First-principles data

Ge1 In2 O7 Si1 (space group Cm, #8), neutral antisite Si on the Ge sublattice (Si_Ge), 44-atom supercell, referenced to the pure elements by optPBE-vdW (remark: doubtful: it includes the strain energy of another functional's geometry) -> defect formation enthalpy ΔH_f -3.72 eV
Rh2 Sn1 Y1 (space group P63/mmc, #194), (10-10) surface, 11.5 Å thin film by N12 -> average DOS within approximately ±0.2 eV of the Fermi level 0.737 states/eV per atom
Al3 Nb1 Ti2 (space group Cmmm, #65), substitutional Zn impurity at the Al site (Zn_Al) (next to 4 Al, 2 Nb and 6 Ti), 1/18 substitution by r²SCAN -> average DOS within approximately ±0.4 eV of the Fermi level 0.640 states/eV per atom
Mg1 O4 Os1, film with its surfaces parallel to the (010) planes, thickness ≈ 13 Å, indexed as {110} in the underlying tetragonal cell, Se substituted for the outermost O by HSE06 -> average DOS within approximately ±0.2 eV of the Fermi level 0.064 states/eV per atom, spin polarization ratio near the Fermi energy 42.56 %
ordered Ba2Si0.5Ge0.5O4 (space group Pm, #6) by MACE-MPA-0 (machine-learned potential) -> enthalpy of formation -2.80 eV per atom
alpha-MoB2 (space group P6/mmm, #191) by PBEsol -> average DOS within approximately ±0.2 eV of the Fermi level 0.482 states/eV per atom, avg. Fermi velocity v_F 6.539 10⁵ m/s
Au1 Bi1 Te1 (space group P213, #198), (001) surface, 3.4 Å thin film by PBEsol -> EA 4.30 eV
Al2 O3 (space group C2/c, #15) by LAK (remark: doubtful: it includes the strain energy of another functional's geometry) -> enthalpy of formation -3.21 eV per atom; vs measured: Al2 O3 (α, R-3c): formation enthalpy -1675.7 kJ/mol
α-Sn (space group Fd-3m, #227), Fe substitutional (Fe_Sn), x_Fe = 12.5% by r²SCAN -> average DOS within approximately ±0.4 eV of the Fermi level 0.432 states/eV per atom, spin polarization ratio near the Fermi energy 3.10 %, net magnetic moment of the simulation cell (spin only) 3.551 Bohr magnetons, max. atomic spin moment m_s 3.299 Bohr magnetons
TaFe2Pb3O9 (space group P-3m1), neutral Pb vacancy (site 2 of 2), 30-atom cell by HSE06 -> average DOS within approximately ±0.4 eV of the Fermi level 0.028 states/eV per atom, spin polarization ratio near the Fermi energy 35.71 %, net magnetic moment of the simulation cell (spin only) 16 Bohr magnetons, max. atomic spin moment m_s 4.047 Bohr magnetons
In3 Pt1 Sn2 Y3 (space group P-62m, #189), (10-10) surface, 13.0 Å thin film by rev-vdW-DF2 -> average DOS within approximately ±0.2 eV of the Fermi level 0.382 states/eV per atom
Y2ScAlO6 (space group R-3), Ti substituting for Sc, 1 in 4 by PBEsol+SOC -> net magnetic moment of the simulation cell (spin only) 0.999 Bohr magnetons, max. atomic spin moment m_s 0.748 Bohr magnetons, highest atom-resolved orbital moment m_L in absolute value 0.001 Bohr magnetons